Simulation summary

At the DFT-PBE level, a (11-20) slab of GaAlNAs (No. 160) (3.5 Å film) shows an electron affinity of 3.3 eV.

According to r²SCAN+rVV10, a free-standing 2D crystal of ordered BiSbSe0.5Te2.5 has an electron affinity of 4.4 eV.

According to DFT-PBE, a (110) slab of fluorite CdF2 (No. 225) (11.2 Å film) has an electron affinity of 4.4 eV. Experiment gives CdF2 (fluorite, Fm-3m) an electron affinity of 4 eV (single crystal, photoemission yield).

According to DFT-PBEsol, a (11-20) slab of ordered In0.5Al0.5Sb (No. 156) (4.5 Å film) has an electron affinity of 3.8 eV.

According to DFT-PBE, the (010) surface of M'-YTaO4 (P2/c) (5.4 Å film) has an electron affinity of 2.8 eV.

According to PBE0, a (100) slab of MgCoO2 (No. 31) (9.8 Å film) (remark: not the ground state) has an electron affinity of 2.4 eV.

According to DFT-PBE, a (11-20) slab of InN (7.2 Å film) has an electron affinity of 4.8 eV. When InN (P63mc) is measured, the electron affinity is 5.8 eV.

At the hybrid DFT (HSE06) level, a (010) film of CdHg2Te3 (about 14 Å thick ({110} on the underlying cubic axes), with Se for the outermost Te) shows an electron affinity of 4.6 eV.